DFT results

homogeneous gas reaction SnCl2 + SiHCl → Sn(SiHCl2)Cl (bond insertion) by ωB97X-D3(BJ) => Hirshfeld charge on the Sn in the product 0.34 e, Hirshfeld charge on the Si in the product 0.19 e